Calculations on a surface O atom (bonded to 2 H and Zn; donating 2 H bonds to O; 0.6 Å above the adsorbate-free surface's top heavy atom) beside reacted Si2Cl6 (split into Cl5Si2 (on O) and Cl (on Zn)) on hydroxylated wurtzite ZnO(0001), with 5.6 bridging OH per nm² (coverage 0.92 per nm²) with r²SCAN ΔSCF on r²SCAN+rVV10 geometries (remark: its lab check passed, but had no case like this; the slab has an unscreened polarization field; other products may be lower) yield a final-state contribution to the O 1s core-level shift relative to the substrate peak of 1.76 eV.